## gaseous SiCl2(C2H4), name: dichloro(ethylene)silicon
ωB97M-V//ωB97X-D3(BJ) results
C 2p contribution to the orbital occupied by the extra electron in the rearranged anion: 44 %
Si 3p contribution to the orbital occupied by the extra electron in the rearranged anion: 31 %
Cl 3p contribution to the orbital occupied by the extra electron in the rearranged anion: 8 %
Si 3s contribution to the orbital occupied by the extra electron in the rearranged anion: 7 %
H 1s contribution to the orbital occupied by the extra electron in the rearranged anion: 5 %
square root of the mean-square radius of the rearranged anion's excess-electron orbital: 2.1 Å